Quantum ESPRESSO (PBE) gives 20 µm of 4H-B2AsP, doped to 4e15 cm⁻³ (remark: an upper limit) a tunneling current density at breakdown (log10) of -20 A/cm².